First-principles data

Compound	System	Method	Remark	Principal ⁹¹Zr hyperfine value (smallest in size) [MHz]	Principal ⁹¹Zr hyperfine value (middle in size) [MHz]	Principal ⁹¹Zr hyperfine value (largest in size) [MHz]
monoclinic ZrO2	vanadium substitutional on Zr, charge -1, spin 1, about C1 symmetry, nucleus: Zr with 7 O at 2.08 to 2.27 Å, 3.42 Å from the atom with the most spin	HSE06	hardly checked against measurements for such a metal; the isotropic part is numerically unsure by about 3 MHz; the isotropic part lacks core polarization	-1.91	-2.16	-2.86